Calculated properties

- aqueous conversion of [Mn(NO3)2(H2O)4] (pentagonal bipyramidal, sextet, ligand bound by 3 O) to [Mn(NO3)2(H2O)2] (octahedral, sextet, ligand bound by 4 O), balanced by liquid water; ligand, in any protonation state: nitrate: PBE0-D3(BJ)/SMD//B3LYP-D4 with no outer waters (remark: not checked against measurements) standard ΔG at 25 °C 4.2 kJ mol⁻¹
- aqueous conversion of [Mn(C2O4)2(H2O)2]²⁻ (distorted octahedral, sextet, ligand bound by 4 carboxyl O) to [Mn(C2O4)2(H2O)]²⁻ (trigonal bipyramidal, sextet, ligand bound by 4 carboxyl O), balanced by liquid water; ligand, in any protonation state: oxalate: ωB97M-V/SMD//B3LYP-D4 with no outer waters (remark: not checked against measurements) standard ΔG at 25 °C 3.0 kJ mol⁻¹
- aqueous conversion of [Hf(C4H6NO4)(OH)3(H2O)2] (distorted octahedral, singlet, ligand bound by 1 carboxyl O, protonated at amine N) to [Hf(C4H5NO4)(OH)2(H2O)] (octahedral, singlet, ligand bound by 1 amine N and 2 carboxyl O), balanced by liquid water; ligand, in any protonation state: L-aspartate: LC-ωPBE-D3(BJ)/SMD//B3LYP-D4 with no outer waters (remark: not checked against measurements) standard ΔG at 25 °C -16.1 kJ mol⁻¹
- aqueous conversion of [Fe(C2O4)2(H2O)2]²⁻ (octahedral, quintet, ligand bound by 4 carboxyl O) to [Fe(C2O4)2(H2O)3]²⁻ (octahedral, quintet, ligand bound by 3 carboxyl O), balanced by liquid water; ligand, in any protonation state: oxalate: LC-ωPBE-D3(BJ)/SMD//B3LYP-D4 with no outer waters (remark: not checked against measurements) standard ΔG at 25 °C 36.1 kJ mol⁻¹
- aqueous conversion of [Y(SO4)2(H2O)7]⁻ (capped square antiprismatic, singlet, ligand bound by 2 sulfuryl O) to [Y(SO4)2(H2O)5]⁻ (capped trigonal prismatic, singlet, ligand bound by 2 sulfuryl O), balanced by liquid water; ligand, in any protonation state: sulfate: LC-ωPBE-D3(BJ)/SMD//B3LYP-D4 with no outer waters (remark: not checked against measurements) standard ΔG at 25 °C -22.9 kJ mol⁻¹
- aqueous conversion of [MoO(SO4)(OH)(H2O)3] (distorted octahedral, doublet, ligand bound by 1 sulfuryl O) to [MoO(SO4)(OH)(H2O)2] (octahedral, doublet, ligand bound by 2 sulfuryl O), balanced by liquid water; ligand, in any protonation state: sulfate: ωB97M-V/SMD//B3LYP-D4 with no outer waters (remark: not checked against measurements) standard ΔG at 25 °C 3.3 kJ mol⁻¹
- aqueous conversion of [Pd(SO4)2(H2O)2]²⁻ (square planar, singlet, ligand bound by 2 sulfuryl O) to [Pd(SO4)2]²⁻ (square planar, singlet, ligand bound by 4 sulfuryl O), balanced by liquid water; ligand, in any protonation state: sulfate: LC-ωPBE-D3(BJ)/SMD//B3LYP-D4 with no outer waters (remark: not checked against measurements) standard ΔG at 25 °C -4.9 kJ mol⁻¹
- aqueous conversion of [Fe(NO3)(OH)(H2O)4] (octahedral, quintet, ligand bound by 1 O) to [Fe(NO3)(OH)(H2O)2] (trigonal bipyramidal, quintet, ligand bound by 2 O), balanced by liquid water; ligand, in any protonation state: nitrate: PBE0-D3(BJ)/SMD//B3LYP-D4 with no outer waters (remark: not checked against measurements) standard ΔG at 25 °C -5.9 kJ mol⁻¹